Q: What does rigid-ion Morse (force field) give for Ba2ZrTiO6 in P4/mmm (+3% shear strain between [001] and [110])?
A: The E_strained − E_unstrained is 3.918 meV/atom and the shear stress is 3.044 GPa.

Task: estimate the PET-OMAD-S (machine-learned potential) result for magnesium cadmium zinc telluride (Mg₂Cd₃ZnTe₆) in C222 (under uniaxial strain of +0.5% in the [100] direction).
Answer: E_strained − E_unstrained 0.060 meV/atom and uniaxial stress (tension positive) 0.121 GPa

Task: estimate the PET-MAD-S 1.6 (machine-learned potential) result for KSn2AsBr2 in P-6m2 (+3.6% shear strain between [0001] and [11-20]).
Answer: E_strained − E_unstrained 2.556 meV/atom and shear stress 0.724 GPa

Q: What does DFT-PBE give for RbKCl2 in P4/mmm (+1.5% uniaxial strain along [100], other dimensions held)?
A: The E_strained − E_unstrained is 0.612 meV/atom and the uniaxial stress (tension positive) is 0.366 GPa.

Q: What does SCAN give for potassium bismuth hafnium oxide (KBiHf₂O₆) in Pmm2 (under uniaxial strain of -3% in the [010] direction)?
A: The E_strained − E_unstrained is 8.804 meV/atom and the uniaxial stress (tension positive) is -6.547 GPa.

Task: estimate the DFT (LDA) result for Pb₄SnS₄Te in R3m (under uniaxial strain of +1.5% in the [010] direction).
Answer: E_strained − E_unstrained 1.202 meV/atom and uniaxial stress (tension positive) 0.957 GPa

Task: estimate the EAM (force field) result for the Au-Cu compound Au₃Cu₄ in Imm2 ((001) biaxial strain, ε = +1%) (remark: doubtful: it relaxed to a cell whose proportions differ from the given one's by over 8%).
Answer: E_strained − E_unstrained 1.644 meV/atom and average in-plane stress (σ_xx + σ_yy)/2 (tensile > 0) 1.960 GPa

Task: estimate the DFT (LDA) result for Mg₃SeTe₂ in P3m1 ((0001) biaxial strain, ε = -1%).
Answer: E_strained − E_unstrained 1.308 meV/atom and average in-plane stress (σ_xx + σ_yy)/2 (tensile > 0) -0.718 GPa

Q: What does MACE-MPA-0 (machine-learned potential) give for samarium manganese silicide (SmMn₂Si₂) in I4/mmm (-3% biaxial strain parallel to (001), zero out-of-plane strain)?
A: The E_strained − E_unstrained is 22.58 meV/atom and the average in-plane stress (σ_xx + σ_yy)/2 (tensile > 0) is -7.988 GPa.

Q: What does MACE-MPA-0 (machine-learned potential) give for iron nickel boride (Fe₃NiB₂) in Fmm2 ([100]–[010] shear strain: +1.2%)?
A: The E_strained − E_unstrained is 0.467 meV/atom and the shear stress is 1.387 GPa.

Q: What does PBE+D3(BJ) give for barium zirconium telluride (BaZrTe₆) in Amm2 (+1.5% biaxial strain parallel to (001), zero out-of-plane strain)?
A: The E_strained − E_unstrained is 5.245 meV/atom and the average in-plane stress (σ_xx + σ_yy)/2 (tensile > 0) is 1.781 GPa.

Task: estimate the DFT-PBE result for rock-salt ZnO ([110]–[001] shear strain: +4.5%).
Answer: E_strained − E_unstrained 5.271 meV/atom and shear stress 3.678 GPa

Q: What does DFT-PBE give for a two-dimensional structure of ordered GeS₀.₅Se₀.₅ (in-plane strain: +1.2%, biaxial)?
A: The E_strained − E_unstrained is 1.419 meV/atom and the mean in-plane stress (σ_xx + σ_yy)/2 (negative in compression) is 0.580 N/m.

Q: What does MACE-MPA-0 (machine-learned potential) give for manganese nickel fluoride (MnNiF₄) in Cmmm ((100) biaxial strain, ε = +1.5%)?
A: The E_strained − E_unstrained is 4.389 meV/atom and the average in-plane stress (σ_xx + σ_yy)/2 (tensile > 0) is 3.566 GPa.

Q: What does DFT-PBE give for PbSnSeTe in P4/mmm (+3.6% biaxial strain parallel to (001), zero out-of-plane strain)?
A: The E_strained − E_unstrained is 25.68 meV/atom and the average in-plane stress (σ_xx + σ_yy)/2 (tensile > 0) is 3.345 GPa.

Task: estimate the DFT-PBE result for Ta2NbN3 in Cm (-1.6% biaxial strain in the (001) plane).
Answer: E_strained − E_unstrained 12.96 meV/atom and average in-plane stress (σ_xx + σ_yy)/2 (tensile > 0) -12.03 GPa